First-principles data

At the r²SCAN level, MgSiO3 (Pm-3m) shows a formation energy per atom of -2.60 eV atom⁻¹. Measurements on MgSiO3 (phase not stated) find a formation enthalpy of -1548 kJ/mol (298 K).
At the r2SCAN+U level, Sr2Cu3O5 (Cmmm) shows a formation energy per atom of -1.75 eV atom⁻¹.
At the r²SCAN level, Fe2Rh5Si (Pbam, orthorhombic) shows a formation energy per atom of -0.41 eV atom⁻¹.
At the revTPSS level, Ir3Cu (Pm-3m) shows a formation energy per atom of 0.24 eV atom⁻¹.
At the r2SCAN+U level, SrFeSbO5 (P-1, triclinic) shows a formation energy per atom of -2.19 eV atom⁻¹.
According to vdW-DF-cx, Bi4Te3S3 (R3m) has a formation energy per atom of -0.32 eV atom⁻¹.
At the r²SCAN level, LiPd2Sn (Fm-3m, cubic) shows a formation energy per atom of -0.64 eV atom⁻¹.
At the r²SCAN level, Ba2YTaO6 (Fm-3m) shows a formation energy per atom of -3.48 eV atom⁻¹.
At the r2SCAN+rVV10 level, BaInAs (P4/nmm, tetragonal) shows a formation energy per atom of -0.88 eV atom⁻¹.
According to r2SCAN+rVV10, Sc2SbTe (P63/mmc, hexagonal) has a formation energy per atom of -1.25 eV atom⁻¹.
According to r²SCAN, SrSc2O4 (strontium scandate) (Fd-3m, cubic) has a formation energy per atom of -3.58 eV atom⁻¹.
According to r2SCAN+rVV10, CuSb3 (R-3m, rhombohedral) has a formation energy per atom of 0.12 eV atom⁻¹.
According to r²SCAN, TlSe-type thallium indium telluride has a formation energy per atom of -0.49 eV atom⁻¹.
At the r2SCANh level, BiInTe (P-3m1, trigonal) shows a formation energy per atom of -0.33 eV atom⁻¹.
At the r2SCAN+rVV10 level, Cu2MgSiSe3S (Pmn21, orthorhombic) (NSP calculation) shows a formation energy per atom of -0.68 eV atom⁻¹.
At the r²SCAN level, Pt2ZrSn (Fm-3m, cubic) shows a formation energy per atom of -0.81 eV atom⁻¹.